Simulation summary

With r2SCAN, we obtain for TaON [P2₁3, cubic] a net magnetic moment of 0.00 μB/atom. With PBE, we obtain for Fe₂Sc₁₃Sb₃ [P6̄, hexagonal] a net magnetic moment of 0.05 μB/atom.